With r2SCAN meta-GGA, we obtain for a neutral mercury vacancy (VHg) in orthorhombic HgMgSeTe (Pmm2, no. 25) (32-atom supercell) a theoretical largest spacing between adjacent energy levels near the Fermi level of 0.992 eV and a theoretical energy gap between occupied and unoccupied states of 0.000 eV.
Calculations on a (110)-oriented slab of Pt4MoW (≈8 Å thick, Mo → Ti substitution at the outermost Mo sites) with HSE12s yield a theoretical band gap of 0.00 eV.
With MACE-MPA-0 (machine-learned potential), we obtain for a sulfur dopant on an oxygen site (SO) in orthorhombic ScSrPO (Pmc21, no. 26) (1/8 substitution) an energy of substitution of 3.16 eV.
With HSE06 hybrid DFT, we obtain for tetragonal SnZrHf (P4/nmm, no. 129) (remark: doubtful: it includes the strain energy of another functional's geometry) a formation energy of -0.46 eV/atom.
Calculations on monoclinic SnPtNi (P21/m, no. 11) with DFT (PBEsol) yield a mean density of states in a window of roughly ±0.4 eV centred on EF of 0.582 states/eV per atom.
Calculations on a neutral molybdenum vacancy (VMo) (site 1 of 3) in monoclinic Mo3W2S6Se4 (Cm, no. 8) (30-atom host supercell, chemical potentials taken from the elemental phases) with r2SCAN+D3(BJ) yield a formation energy E_f of 6.59 eV.
Calculations on a neutral phosphorus antisite on the ruthenium site (PRu) (11-fold site) in hexagonal Ru6YP4 (P-6m2, no. 187) (33-atom host supercell, chemical potentials taken from the elemental phases) with MS0 (remark: doubtful: it includes the strain energy of another functional's geometry) yield a formation energy E_f of 2.09 eV.
Calculations on Pd2AgSn (Fm-3m) with MACE-MPA-0 (machine-learned potential) yield a formation energy of -0.38 eV/atom.
With MACE-MPA-0 (machine-learned potential), we obtain for the (100) surface of Ag2CuSbSe4 (I-42m) (5.7 Å film) a specific surface energy of 0.37 J/m².
With DD-RSH-CAM, we obtain for a palladium dopant on an indium site (PdIn) in orthorhombic InS (1/16 substitution) a net spin magnetic moment per cell of 1 μB and a highest spin moment of any atom of 0.605 μB.
With SevenNet-0 (machine-learned potential), we obtain for cubic AgSbF6 (Fm-3m, no. 225) a formation energy of -2.01 eV/atom.
Calculations on monoclinic InZnBa3Ge2 (C2/c, no. 15) with SOGGA (remark: doubtful: it includes the strain energy of another functional's geometry) yield a formation energy of -0.47 eV/atom.
Calculations on trigonal Hf9Mg2CaN3 (P-3m1, no. 164) with DFT (PBEsol) yield a mean density of states in a window of roughly ±0.4 eV centred on EF of 0.604 states/eV per atom and an excess enthalpy over a mechanical mixture of Pm-3m MgHf3N and Pm-3m CaHf3N of 18.83 meV per atom.
Calculations on the (001) orthorhombic SrTeO4 surface (Pbcn, no. 60) (7.6 Å thick layer) with HISS yield a theoretical smallest direct gap of 4.972 eV.
With DFT (PBEsol), we obtain for the (010) surface of IrPtGe2 (P21/m) (7.4 Å film) a mean density of states in a window of roughly ±0.2 eV centred on EF of 0.521 states/eV per atom.
With HSE06 hybrid DFT, we obtain for a (0001)-oriented slab of Co3Fe2 (roughly 10 Å in thickness, a {111} face of the cubic parent, outermost iron substituted with ruthenium) a net magnetization of 1.14 Bohr magnetons per atom.
With DFT-LDA, we obtain for the (10-10) rhombohedral TaCaN2 surface (R-3m, no. 166) (9.1 Å thick layer) a mean density of states in a window of roughly ±0.2 eV centred on EF of 0.442 states/eV per atom.
With r2SCAN meta-GGA, we obtain for the (010) monoclinic VNbC surface (C2/m, no. 12) (7.5 Å thick layer) a nearest-neighbor distance averaged over all atoms of 2.041 Å, a separation of the film's two opposite outermost atomic planes of 6.061 Å and a minimum interatomic distance of 1.981 Å.
With HSE06 hybrid DFT, we obtain for the (010) surface of NbW (Amm2) (9.6 Å film) an electron work function of 3.91 eV.
Calculations on the (11-20) trigonal Co2BaF6 surface (P-31m, no. 162) (8.0 Å thick layer) with r2SCAN+rVV10 yield a net magnetization of 0.67 Bohr magnetons per atom.
Calculations on a neutral magnesium antisite on the zinc site (MgZn) in hexagonal ZnMgSSe (P63mc, no. 186) (32-atom host supercell, chemical potentials taken from the elemental phases) with r2SCAN meta-GGA yield a formation energy E_f of -1.21 eV.
With vdW-DF-cx, we obtain for an iodine dopant on a selenium site (ISe) in cubic Cu3SbSe4 (P-43m, no. 215) (1/16 substitution) a mean density of states in a window of roughly ±0.4 eV centred on EF of 0.449 states/eV per atom.
Calculations on cubic MgRbCl3 with r2SCAN+rVV10 yield a theoretical largest spacing between adjacent energy levels near the Fermi level of 5.237 eV and a theoretical energy gap between occupied and unoccupied states of 5.237 eV.
Calculations on monoclinic GaCrAg2O4 (C2/m, no. 12) with r2SCAN meta-GGA yield a highest spin moment of any atom of 2.549 μB.